Simulation summary

Crystal, Case, Theory, Remark, Result
single-layer In2Se3 (α-In2Se3 prototype), "at -1% biaxial strain, in a form with sixfold metals and the middle anion moved towards a lower metal, on the polar form's lattice", r2SCAN+rVV10, not checked against measurements, ΔE relative to the polar phase -13.23 meV per 5-atom cell
formation of Al(N(CH3)2)3F* and TiF3* from Al(N(CH3)2)3* and TiF4* on the Al termination of γ-TiAl(110), -, RPBE//rev-vdW-DF2, -, activation barrier from reactants adsorbed at infinite separation 1.25 eV
SiH2Cl adsorbed on Si-terminated tetragonal MoSi2(112) precovered with 4.0 N(CH3)2 per nm², surface cell area 1.24 nm², rev-vdW-DF2, this method missed its lab check on clean surfaces; an adsorbed state may be short-lived, change in E_ads with respect to the pristine surface (positive = less strongly bound) 0.45 eV
(101) surface of α-cristobalite SiO2 with a single-silanol density of 4.9 nm⁻², "Hf atom (in C10H18HfNO; bonded to O, N and 5 C, and to O of the surface) of the adsorbed product of the step O-Hf(C5H5)(NMe2)2* + iPrOH → O-Hf(C5H5)(NMe2)(OiPr)* + HNMe2 (earlier: HfCp(NMe2)3 binds at O-H and loses NMe2 as HNMe2), surface coverage 0.61 nm⁻²", r2SCAN ΔSCF on r2SCAN+rVV10 geometries, "its lab check passed, but had no case like this; its calibration, in a metal, may not carry over; the product may have lower forms; less sure for a transition metal in a compound", binding energy E_b of the hafnium 4f7/2 level with respect to the vacuum level of the surface without adsorbates (calibrated to one measured line) 21.48 eV
CF3⁻ formation via the gas-phase ion-pair process In(CF3) + e → CF3⁻ + In⁺ + e, -, r2SCAN-D4//ωB97X-D3(BJ), not checked against measurements, thermodynamic threshold energy at 0 K 6.66 eV
gas-phase dissociation BBr3(py) → BBr2(py) + Br, py: pyridine, B2GP-PLYP-D3(BJ)//ωB97X-D3(BJ), not checked against measurements; spin-contaminated, 0 K bond dissociation energy 3.11 eV
AbA-BcB-stacked parallel H-MoTe2 bilayer, "biaxial strain of +2%, stacking sequence read from the bottom up, capital letters denote anions", optB86b-vdW, not checked against measurements, potential step ΔV (upper minus lower vacuum) -67.3 mV; in-plane rigid-layer mode frequency 16.8 cm^-1; interlayer breathing frequency ω_LB in the rigid-layer model 24.9 cm^-1; K-point splitting of the top two valence bands 77 meV; electrostatic potential offset Δφ of the upper layer relative to the lower (averaged over atomic positions) -64.1 mV
non-polar orthorhombic HfO2 (space group Pbcn) doped with 18.8 cat.% Sn, "stress-free, Hf26Sn6O64 SQS supercell, one configuration", LDA, not checked against measurements, energy relative to the polar o-phase (Pca2_1) 50.5 meV per formula unit